First-principles data

We ran ωB97M-V/C-PCM//B3LYP-D4 on the aqueous oxidation of the Si-Si bond of SiF3-SiH2BH3⁻ (a cluster model of boron-doped silicon) by peracetic acid (explicit solvation by 3 extra waters, 1 molar etchant, oxidation in more than one elementary step) (remark: this method missed its lab check; in ωB97M-V/SMD it lies below a neighboring minimum, so is no barrier from that side) and found that its first transition-state free energy with respect to infinitely separated reactants (silicon–oxygen bond formation and hydrogen transfer, 25 °C) is 57.0 kJ/mol.

We ran r²SCAN on Ru(0001) / 7-atomic-plane TaN(111) (rock salt, N termination) / Ru(0001), with hcp Ru (bottom layer first, near-coincidence cell with 4, 3 and 4 surface unit cells, strain no more than 0.3%, twist angles between neighbouring crystals' close-packed directions θ_1 = 30°, θ_2 = 30°) (remark: this method missed its lab check; an idealized interface; a layer is distorted or partly rebuilt; counted to the lower form of the bare face) and found that its W_a(TaN on bottom Ru) is 1.68 J/m² and its W_ad between the TaN and the upper Ru is 1.68 J/m².

When wz-Al0.67Sc0.33N:Mg,Ti with 4.17% Mg and 4.17% Ti as percentages of all cation sites (stress-free, single Al28Sc16Ti2Mg2N48 special quasirandom structure, lowest-barrier path found without constraints for polarization reversal in 48 formula units) is calculated with HSE06 on r²SCAN+rVV10 geometries (remark: not checked against measurements), the energy barrier for polarization reversal is 41.4 meV per formula unit.

When technetium replacing hafnium in monoclinic HfO2 (No. 14) (charge +2, spin 1/2, about C1 symmetry, nucleus: O with 1 Tc at 1.86 Å and 2 Hf at 2.23 to 2.27 Å, 1.86 Å from the atom with the most spin) is calculated with r²SCAN on HSE06 geometries, the e²qQ/h for ¹⁷O is -4.69 MHz and the local spin population from Voronoi analysis is 0.055 electrons.

We ran r²SCAN on HSE06 geometries on N at the O position neighboring Al at the In position (N_O–Al_In) in bixbyite In2O3 (charge 0, spin 1/2, on the In site with 6 O at a mean 2.18 Å, about C1 symmetry, nucleus: In with 5 O at 2.11 to 2.22 Å and 1 N at 2.47 Å, 2.47 Å from the atom with the most spin) (remark: the isotropic part lacks core polarization) and found that its isotropic hyperfine coupling constant a_iso for ¹¹⁵In is -206 MHz and its anisotropic ¹¹⁵In hyperfine interaction constant b (A∥ = a + 2b) is 16.1 MHz.

We ran HSE06 on r²SCAN+rVV10 geometries on tetragonal (P42/nmc) ZrO2 with Sc on 6.25% of the cation sites and V on 6.25% of the cation sites (stress-free, one quasi-random Zr28Sc2V2O64 cell) (remark: the same calculation in r2SCAN+rVV10 missed its lab check) and found that its ΔE vs. Pca2_1 is -18.0 meV per formula unit.

When an extra Ag atom in amorphous TaN (relaxed from the largest voids, mean over sites) is calculated with PBEsol on r²SCAN geometries (remark: the same calculation in r2SCAN missed its lab check; a learned potential made the glass; the glass settled further at some sites; an estimate, as the glass settled further at some sites; single hops understate the barrier to diffusion), the solution energy at the easiest hop's saddle against bulk Ag is 4.33 eV.

We ran r²SCAN on Rh on In's site in wurtzite InN (P63mc) and found that its QTAIM charge of the Rh atom with the defect in the +2 charge state is 1.21 e.

When the Σ3 (111)[1-10] symmetric tilt CSL boundary in CsCl-type RhAl with Rh substituted by Ag (solute coverage of one atom per 0.61 nm²) is calculated with RPBE (remark: not checked against measurements), the minimum segregation energy over all sites, relative to a substitutional site in bulk RhAl (negative if bound) is -1.22 eV.

We ran ωB97M-V//r²SCAN+rVV10 on the ligand transfer F* + BCl3 → Cl* + BFCl2, which hands Cl to a top Sn atom (originally bonded to 6 F; already with 2 Cl in place of as many F) on SnF4(001) surface (1.65 nm² slab cell) (remark: r2SCAN+rVV10 missed its lab check on barriers) and found that its activation energy from the adsorbed state is 0.58 eV, its TS energy relative to separated reactants is 0.26 eV and its barrier for the reverse step, starting from the adsorbed products is 0.08 eV.

When an O atom (bonded to 3 Ga; 2.67 Å from the defect) at an O vacancy with one H 2.4 Å away (charge -1; as H on metal; the missing O was bonded to 4 Ga; the metals nearest to the vacant site are Ga at 1.2 Å, Ga at 1.5 Å, Ga at 3.2 Å, Ga at 3.4 Å and Ga at 3.4 Å) in amorphous Ga2O3 is calculated with LAK on r²SCAN geometries (remark: such values missed their lab check; a learned potential made the glass; metals trap two of the electrons), the ¹⁷O quadrupolar coupling constant C_Q is 7.02 MHz.

When WSi2 (I4/mmm) (0.2 at.% excess W) is calculated with r²SCAN + transition-state theory with r²SCAN vibrations (remark: this method missed its lab check on diffusion in compounds; a lower path may exist; uses lower magnetic states in which it wasn't relaxed; may not be converged with the cell's size), the local Arrhenius slope −k_B ∂ln D/∂(1/T) at 300 °C for net-transport, non-tracer D of whole formula units along c is 3.47 eV, the log10 of the mass-transport (not tracer) diffusion coefficient of whole formula units in cm²/s at 100 °C along the c axis is -50.2, the log10 of the mass-transport (not tracer) diffusion coefficient of whole formula units in cm²/s at 300 °C along the c axis is -33.8, the log10 of the mass-transport (not tracer) diffusion coefficient of whole formula units in cm²/s at 400 °C along the c axis is -29.3, the pre-exponential term of the formula-unit diffusion coefficient for net transport in the c direction (not a tracer diffusivity) is 0.0005 cm²/s and the ΔV* of the net-transport diffusivity of whole formula units (not tracer), along c is 0.34 atomic volumes.